Formula; Case; Method; Remark; Result
hydroxylated low-quartz SiO2(0001) with 9.7 geminal Si-OH per nm²; etch step (*O)2SiF2 + HF(g) → (*O)SiF3 + *OH (HF breaking the Si-O back bond, with a neighbouring group of the surface as the proton's relay), periodic surface cell, 1.44 nm² in area; HSE06-D3(BJ)//r2SCAN+rVV10; not checked against measurements; reactant adsorption energy before reaction (negative means binding) -0.62 eV
(2×1)-reconstructed Ge(100) surface with each dimer atom capped by a single H; etch step (*Ge)2(*GeH)Ge• + CH2F2(g) → (*Ge)2(*GeH)GeF + CH2F(g) (the dangling bond taking F from CH2F2), simulation box with 1.28 nm² in-plane area; HSE06-D3(BJ)//r2SCAN+rVV10; not checked against measurements; "E_ads of the reactant (negative if bound) -0.20 eV; reaction energy from separated reactants to separated products 0.44 eV; reaction energy before product desorption (relative to isolated reactants) 0.23 eV; E_des of the gaseous product 0.22 eV"
H-terminated Si(111); "reaction SnH4(g) + H* → SnH3* + H2(g) (exchange with a surface group; the molecule's Sn atom gives one of its own H atoms to the leaving group, and takes the surface's) at a surface Si atom, simulation box cross-sectional area: 1.15 nm2"; HSE06-D3(BJ)//r2SCAN+rVV10 with a CCSD(T) cluster correction; not checked against measurements; "E_ads before reaction (negative = bound) -0.22 eV; reaction energy from separated reactants to separated products -0.56 eV; reaction energy ΔE_r before product desorption, referenced to the separated reactants -0.56 eV; energy required to desorb the gaseous product 0.00 eV"